Computed values

CCSD(T)//ωB97X-D3(BJ) predicts that the gas-phase abstraction Zn(C2H5)2 + O → Zn(C2H4)(C2H5) + OH (remark: the same calculation in ωB97M-V missed its lab check on activation energies; the saddle lies below the separated products; its basis overbinds saddles with such heavy atoms, so the barrier is probably too low) has a ΔH‡(298 K) relative to separated reactants on the triplet surface of -91.0 kJ/mol.
r2SCAN-D4//ωB97X-D3(BJ) predicts that the ligand-exchange pathway from B(CH3)3 + SiCl(CH3)3 to BCl(CH3)2 + Si(CH3)4 in the gas phase (remark: not checked against measurements) has an enthalpy barrier at 298 K with respect to the free reactants on the singlet potential energy surface of 177.9 kJ/mol.
r2SCAN-D4//ωB97X-D3(BJ) predicts that gas-phase Nb(N(CH3)2)5 + N2H4 → Nb(N(CH3)2)4(NH2NH) + HN(CH3)2 (remark: the same calculation in ωB97M-V missed its lab check on activation energies) has an enthalpy barrier at 298 K with respect to the free reactants on the singlet potential energy surface of 21.4 kJ/mol.
PBE0-D3(BJ)//ωB97X-D3(BJ) gives the gas-phase oxygen transfer IrCl(CO)3 + N2O → IrOCl(CO)3 + N2 (remark: the same calculation in ωB97M-V missed its lab check on activation energies; part of the path wasn't followed, so the barrier may be higher; a far lower saddle may exist) an enthalpy barrier at 298 K with respect to the free reactants on the singlet potential energy surface of 210.4 kJ/mol.
CCSD(T)//ωB97X-D3(BJ) predicts that the gas-phase ligand exchange SnCl4 + SiH(CH3)3 → SnHCl3 + SiCl(CH3)3 (remark: not checked against measurements; its basis overbinds saddles with such heavy atoms, so the barrier is probably too low) has an enthalpy barrier at 298 K with respect to the free reactants on the singlet potential energy surface of 114.9 kJ/mol.
r2SCAN-D4//ωB97X-D3(BJ) predicts that the gas-phase conversion of TaCl5 to TaBrCl4 via protonolysis by HBr with release of HCl (remark: the same calculation in ωB97M-V missed its lab check on activation energies) has an enthalpy barrier at 298 K with respect to the free reactants on the singlet potential energy surface of 4.2 kJ/mol.
CCSD(T)//ωB97X-D3(BJ) (ωB97X-V for some structures) predicts that the gas-phase protolysis WHBr4 + H2 → WH2Br3 + HBr (remark: the same calculation in ωB97M-V missed its lab check on activation energies; strong spin-orbit coupling is left out; its basis overbinds saddles with such heavy atoms, so the barrier is probably too low) has a ΔH‡(298 K) relative to separated reactants on the doublet surface of 80.7 kJ/mol.
PBE0-D3(BJ)//ωB97X-D3(BJ) predicts that the ligand-exchange pathway from Sn(CH3)3Cl + Al(CH3)3 to Sn(CH3)4 + Al(CH3)2Cl in the gas phase (remark: not checked against measurements) has an enthalpy barrier at 298 K with respect to the free reactants on the singlet potential energy surface of 7.1 kJ/mol.
ωB97M-V//ωB97X-D3(BJ) gives the gas-phase reaction Hf(CH3O)3Cp + SiH(OSiH3)3 → Hf(Si(OSiH3)3)(CH3O)3 + CpH (second reactant: a molecular model of a hydride; surface modeled: silica) (remark: not checked against measurements; another of the model's groups binds in the highest saddle, which may lie too low) an enthalpy barrier at 298 K with respect to the free reactants on the singlet potential energy surface of 230.0 kJ/mol.
ωB97M-V//ωB97X-D3(BJ) predicts that the gas-phase abstraction Cu(Me-amd) + O → Cu(CH3NC(CH3)NCH2) + OH (Me-amd: N,N'-dimethylacetamidinate) (remark: this method missed its lab check on activation energies; the saddle lies below the separated products) has a ΔH‡(298 K) relative to separated reactants on the triplet surface of -157.0 kJ/mol.
ωB97M-V//ωB97X-D3(BJ) gives the gas-phase insertion reaction of GeH2 with Si(CH3)4 giving CH3GeH2Si(CH3)2CH3 (remark: this method missed its lab check on activation energies) an enthalpy barrier at 298 K with respect to the free reactants on the singlet potential energy surface of 71.4 kJ/mol.
ωB97M-V//ωB97X-D3(BJ) gives the ligand-exchange pathway from GaH(C2H5)2 + SiH4 to GaH2(C2H5) + SiH3CH2CH3 in the gas phase (remark: not checked against measurements) an enthalpy barrier at 298 K with respect to the free reactants on the singlet potential energy surface of 108.4 kJ/mol.
PBE0-D3(BJ)//ωB97X-D3(BJ) predicts that the gas-phase silylation MoH2Cp2 + Si2Cl6 → MoH(SiCl3)Cp2 + SiHCl3 (remark: not checked against measurements; part of the path wasn't followed, so the barrier may be higher) has an enthalpy barrier at 298 K with respect to the free reactants on the singlet potential energy surface of 60.9 kJ/mol.
ωB97M-V//ωB97X-D3(BJ) predicts that the gas-phase reaction MoH2Cp2 + cyclo[NHSiH2NHSiH2] → MoH(cyclo[NSiH2NHSiH2])Cp2 + H2 (second reactant: a molecular model of a silazane ring of two Si; surface modeled: silicon nitride) (remark: not checked against measurements; a structure keeps a stray imaginary mode) has an enthalpy barrier at 298 K with respect to the free reactants on the singlet potential energy surface of 236.8 kJ/mol.
PW6B95-D3(BJ)//ωB97X-D3(BJ) predicts that the gas-phase conversion of GeH(NH2)3 to Ge(NH2)4 via protonolysis by NH3 with release of H2 (remark: the same calculation in ωB97M-V missed its lab check on activation energies) has an enthalpy barrier at 298 K with respect to the free reactants on the singlet potential energy surface of 155.8 kJ/mol.
ωB97M-V//ωB97X-D3(BJ) gives the gas-phase conversion of SiHCl3 to SiHCl2NHC(CH3)3 via protonolysis by (CH3)3CNH2 with release of HCl (remark: this method missed its lab check on activation energies) an enthalpy barrier at 298 K with respect to the free reactants on the singlet potential energy surface of 26.7 kJ/mol.